First-principles data

manganese aluminum germanide (MnAlGe) (I4mm); BEEF-vdW; lowest zone-center optical phonon frequency (negative if imaginary): 215.7 cm⁻¹
La4O (Pm-3m), under biaxial strain of -0.8% in the (110) plane; PET-OMat-S (machine-learned potential); lowest zone-center optical phonon frequency (negative if imaginary): 71.69 cm⁻¹
NbTaCSe2 (C2/m); r²SCAN+D3(BJ); lowest zone-center optical phonon frequency (negative if imaginary): 100.6 cm⁻¹
AlBP2 (P3m1), +1.5% uniaxial strain along [1-100]; PBEsol; lowest zone-center optical phonon frequency (negative if imaginary): 118.9 cm⁻¹; directionally averaged lattice thermal conductivity κL at 300 K: 50.24 W/m-K; lattice thermal conductivity κ⊥ (normal to c) at 300 K: 52.31 W/m-K; c-axis lattice thermal conductivity at 300 K: 46.08 W/m-K; average lattice thermal conductivity of the isotopically pure crystal at 300 K: 50.90 W/m-K
Sr3BaH4As4 (Imm2); PET-MAD-S 1.6 (machine-learned potential); lowest zone-center optical phonon frequency (negative if imaginary): -433.0 cm⁻¹
Sr3AsClBr2 (P4/mmm); HSE06; lowest zone-center optical phonon frequency (negative if imaginary): 32.41 cm⁻¹
ZnHg2Be2S5 (I-4m2), -3.6% [110] uniaxial strain; r2SCAN; lowest zone-center optical phonon frequency (negative if imaginary): 16.35 cm⁻¹; ⟨ε∞⟩: 6.569; isotropically averaged refractive index n(λ → ∞): 2.563
calcium selenogallate (CaGa2Se4) (P-42m); PBEsol; lowest zone-center optical phonon frequency (negative if imaginary): 58.81 cm⁻¹